Calculations on Co diffusion along the Σ11 [1-10] symmetric tilt boundary with a (113) boundary plane in fcc Cu with r2SCAN (remark: this method missed its lab check) yield a Co_Cu–V_Cu pair migration barrier along [1-10] of 0.38 eV, a Co_Cu–V_Cu pair migration barrier along [33-2] of 0.83 eV, a migration activation energy E_m of interstitial(cy) Co parallel to [1-10] of 0.67 eV and a migration activation energy E_m of interstitial(cy) Co parallel to [33-2] of 0.72 eV.